First-principles data

crystal & symmetry & case & method & result \\
\hline
monoclinic PbSnSeTe & P2$_1$/m, #11 & (100)-plane biaxial strain: -1.2% & PET-OMAD-S (machine-learned potential) & strain energy 2.277 meV atom⁻¹; average in-plane stress (σ$_{xx}$ + σ$_{yy}$)/2 (tensile > 0) -1.050 GPa \\
ScCdInO4 & R3m & -3% biaxial strain in the (11-20) plane & PET-OMAD-S (machine-learned potential) & strain energy 12.22 meV atom⁻¹; average in-plane stress (σ$_{xx}$ + σ$_{yy}$)/2 (tensile > 0) -4.652 GPa \\
ordered W$_{0.5}$Mo$_{0.5}$Te$_2$ & - & isolated sheet, in-plane ε$_{xx}$ = ε$_{yy}$ = +0.8% & LDA & strain energy 1.600 meV atom⁻¹; mean normal membrane stress (tension positive) 0.905 N/m \\
trigonal Si$_3$Ge$_2$Sn & P3m1, #156 & (0001)-plane biaxial strain: +0.5% & PBEsol & strain energy 0.534 meV atom⁻¹; average in-plane stress (σ$_{xx}$ + σ$_{yy}$)/2 (tensile > 0) 0.817 GPa \\
Cr2SeTe & Amm2 & -0.75% biaxial strain in the (100) plane & MACE-MPA-0 (machine-learned potential) & strain energy 0.751 meV atom⁻¹; average in-plane stress (σ$_{xx}$ + σ$_{yy}$)/2 (tensile > 0) -0.744 GPa \\
rhombohedral Al$_{10}$CoTa & R$\bar{3}$, #148 & (0001)-plane biaxial strain: -1.6% & PET-MAD-S 1.6 (machine-learned potential) & strain energy 4.755 meV atom⁻¹; average in-plane stress (σ$_{xx}$ + σ$_{yy}$)/2 (tensile > 0) -3.324 GPa \\
hexagonal VTa$_2$N$_3$ & P$\bar{6}$, #174 & (0001)-plane biaxial strain: -0.75% & LAK & strain energy 3.050 meV atom⁻¹; average in-plane stress (σ$_{xx}$ + σ$_{yy}$)/2 (tensile > 0) -5.110 GPa \\
monoclinic GeSi$_5$ & Cm, #8 & (001)-plane biaxial strain: +1.2% & r²SCAN & strain energy 3.871 meV atom⁻¹; average in-plane stress (σ$_{xx}$ + σ$_{yy}$)/2 (tensile > 0) 2.345 GPa \\
Cu2In2SnSb & P-4m2 & +1.5% biaxial strain in the (001) plane & SevenNet-0 (machine-learned potential) & strain energy 2.391 meV atom⁻¹; average in-plane stress (σ$_{xx}$ + σ$_{yy}$)/2 (tensile > 0) 1.085 GPa \\
tetragonal HfO$_2$ & P4$_2$/nmc, #137 & +2.25% (001) biaxial strain, out-of-plane dimension fixed & PBE & strain energy 19.69 meV atom⁻¹; average in-plane stress (σ$_{xx}$ + σ$_{yy}$)/2 (tensile > 0) 12.12 GPa \\
tetragonal TiZrBa$_2$O$_6$ & P4/mmm, #123 & (001)-plane biaxial strain: +1.5% & PET-OMat-S (machine-learned potential) & strain energy 5.882 meV atom⁻¹; average in-plane stress (σ$_{xx}$ + σ$_{yy}$)/2 (tensile > 0) 4.337 GPa \\
Al2AsP & P-4m2 & -1% uniaxial strain along [110] & GFN1-xTB (tight binding) & strain energy 0.387 meV atom⁻¹; uniaxial normal stress (compression negative) -0.576 GPa \\